Simulation summary

Task: estimate the HISS result for the (101) surface of PdNiSn4 (P4/mmm) (11.0 Å film).
Answer: density of states within about 0.2 eV of the Fermi energy 0.406 states/eV per atom

Task: estimate the optB88-vdW result for the (100) facet of monoclinic Zr5Ru (C2/m) (5.1 Å thick).
Answer: density of states within about 0.2 eV of the Fermi energy 1.387 states/eV per atom

Task: estimate the AM05 result for the (100) surface of LaPtAuSi2 (P4/nmm) (6.5 Å film).
Answer: density of states within about 0.2 eV of the Fermi energy 0.548 states/eV per atom

Q: What does GGA-PBEsol give for the (101) facet of tetragonal Sc2HfRu3 (P4/mmm) (6.0 Å thick)?
A: The density of states within about 0.2 eV of the Fermi energy is 0.635 states/eV per atom.

Task: estimate the SOGGA result for the (010) surface of Na6MgSn2 (C2/m) (10.9 Å film).
Answer: density of states within about 0.2 eV of the Fermi energy 0.204 states/eV per atom

Q: What does r2SCAN+D3(BJ) give for orthorhombic Sr2Ga3 (Cmcm)?
A: The density of states within about 0.2 eV of the Fermi energy is 0.500 states/eV per atom.

Task: estimate the r²SCAN result for the (10-10) facet of trigonal Mn2Ga2Ge (P-3m1) (7.1 Å thick).
Answer: density of states within about 0.2 eV of the Fermi energy 0.434 states/eV per atom, DOS spin polarization near EF -22.11 % and maximum site-projected spin moment 3.923 μ_B

Task: estimate the r²SCAN result for the (101) surface of Hf4CoP (P4/mcc) (6.1 Å film).
Answer: density of states within about 0.2 eV of the Fermi energy 0.822 states/eV per atom

Q: What does HSEsol give for the (10-11) facet of rhombohedral Ag4In (R-3m) (7.7 Å thick)?
A: The density of states within about 0.2 eV of the Fermi energy is 0.301 states/eV per atom.

Task: estimate the r²SCAN result for the (111) surface of Co (Fm-3m) (6.0 Å film).
Answer: density of states within about 0.2 eV of the Fermi energy 0.994 states/eV per atom, DOS spin polarization near EF -74.38 %, maximum site-projected spin moment 2.039 μ_B and orbital contribution to the magnetic moment of the most magnetic element 0.078 μ_B

Q: What does r2SCAN+SOC give for trigonal BaLaAl2Ge2 (P-3m1)?
A: The density of states within about 0.2 eV of the Fermi energy is 0.401 states/eV per atom.

Q: What does r²SCAN give for the (100) surface of MnFe2Ni3 (C2/m) (14.9 Å film)?
A: The density of states within about 0.2 eV of the Fermi energy is 0.863 states/eV per atom, the DOS spin polarization near EF is -64.57 % and the maximum site-projected spin moment is 3.678 μ_B.

Task: estimate the r²SCAN result for the (001) facet of tetragonal VPd2NiGe2 (P-4m2) (19.9 Å thick).
Answer: density of states within about 0.2 eV of the Fermi energy 0.530 states/eV per atom, DOS spin polarization near EF -38.37 % and maximum site-projected spin moment 1.874 μ_B

Task: estimate the r²SCAN result for rhombohedral Y2SnC (R-3m).
Answer: density of states within about 0.2 eV of the Fermi energy 0.276 states/eV per atom and ⟨vF⟩ 6.657 10⁵ m/s

Task: estimate the r²SCAN result for the (100) facet of tetragonal Ag8P (I4/mmm) (8.6 Å thick).
Answer: density of states within about 0.2 eV of the Fermi energy 0.273 states/eV per atom

Q: What does AM05 give for hexagonal Mg3CuAl3Ge2 (P-62m)?
A: The density of states within about 0.2 eV of the Fermi energy is 0.310 states/eV per atom.

Q: What does r²SCAN give for the (100) facet of tetragonal GdCoSi3 (I4mm) (4.0 Å thick)?
A: The density of states within about 0.2 eV of the Fermi energy is 0.376 states/eV per atom, the DOS spin polarization near EF is -23.70 % and the maximum site-projected spin moment is 7.124 μ_B.

Task: estimate the r²SCAN result for the (001) facet of orthorhombic YNiGa2 (Cmcm) (6.6 Å thick).
Answer: density of states within about 0.2 eV of the Fermi energy 0.799 states/eV per atom

Q: What does HISS give for the (10-10) facet of hexagonal Ca6NiAs2 (P-62m) (20.4 Å thick)?
A: The density of states within about 0.2 eV of the Fermi energy is 0.384 states/eV per atom.

Q: What does GGA-PBEsol give for the (111) facet of cubic zirconium trialuminide (4.7 Å thick) (remark: doubtful)?
A: The density of states within about 0.2 eV of the Fermi energy is 0.812 states/eV per atom.

Task: estimate the MS-B86bl result for the (100) facet of orthorhombic plumbic oxide (Pnma) (12.2 Å thick).
Answer: density of states within about 0.2 eV of the Fermi energy 0.122 states/eV per atom

Task: estimate the r²SCAN result for the (110) facet of cubic Hf2FeCu (Fm-3m) (6.7 Å thick).
Answer: density of states within about 0.2 eV of the Fermi energy 0.655 states/eV per atom, DOS spin polarization near EF -12.25 % and maximum site-projected spin moment 1.823 μ_B

Task: estimate the GGA-PBEsol result for the (110) facet of tetragonal V4W3Cr (P4/mmm) (10.7 Å thick).
Answer: density of states within about 0.2 eV of the Fermi energy 0.920 states/eV per atom

Task: estimate the r²SCAN result for BaPdSb2 (Cmcm) (remark: doubtful).
Answer: density of states within about 0.2 eV of the Fermi energy 0.300 states/eV per atom

Q: What does GGA-PBEsol give for the (10-10) facet of rhombohedral Sc4Rh2CoPd (R-3m) (3.9 Å thick)?
A: The density of states within about 0.2 eV of the Fermi energy is 0.797 states/eV per atom.

Q: What does r2SCAN+SOC give for the (001) surface of HfTa2Nb2C5 (C2/m) (10.0 Å film)?
A: The density of states within about 0.2 eV of the Fermi energy is 0.293 states/eV per atom.

Task: estimate the GGA-PBEsol result for the (100) facet of orthorhombic NbRhNi (Amm2) (13.5 Å thick).
Answer: density of states within about 0.2 eV of the Fermi energy 0.729 states/eV per atom

Task: estimate the r²SCAN result for the (110) facet of tetragonal La4Ag3Cu (P4/mmm) (5.2 Å thick).
Answer: density of states within about 0.2 eV of the Fermi energy 1.389 states/eV per atom

Task: estimate the HSE result for trigonal CrMoCN (P-3m1).
Answer: density of states within about 0.2 eV of the Fermi energy 0.303 states/eV per atom

Task: estimate the r²SCAN result for the (100) facet of tetragonal Hf2NiSi2 (P4/mbm) (9.2 Å thick).
Answer: density of states within about 0.2 eV of the Fermi energy 0.445 states/eV per atom

Task: estimate the HSE result for the (11-20) facet of hexagonal Hf4InC2As (P-6m2) (8.3 Å thick).
Answer: density of states within about 0.2 eV of the Fermi energy 0.334 states/eV per atom

Task: estimate the HSE result for the (110) facet of tetragonal Ti4CuGa5 (P4/m) (8.8 Å thick).
Answer: density of states within about 0.2 eV of the Fermi energy 0.489 states/eV per atom